First-principles data

## RbBrF [I4/mmm]
AM05 results
calculated smallest direct gap: 2.257 eV